{"compound": "PdP2 (palladium diphosphide)", "space_group": "C2/c", "system": "+1.5% biaxial strain parallel to (001), zero out-of-plane strain", "method": "DFT (PBEsol)", "reciprocal of the direction-averaged inverse hole effective mass [mₑ]": 0.814, "ΔE vs. the undeformed cell [meV atom⁻¹]": 6.871, "⟨σ∥⟩ (tension positive) [GPa]": 4.393}